DFT results

Within N12, CuNa4KO2Se in P4/mmm is found to have a directionally averaged hole effective mass (harmonic mean) of 1.268 m_e, a G_H of 17.91 GPa, a Young's modulus (Voigt–Reuss–Hill average) of 46.15 GPa, a second-order elastic constant C11 of 61.30 GPa and a second-order elastic constant C12 of 17.83 GPa. PrAuSi in P63mc was studied in DFT-PBEsol (remark: doubtful: the average over energy may be far from the value at the Fermi level itself, and can even change the other way), where its density of states within about 0.2 eV of the Fermi energy equals 2.470 states/eV per atom.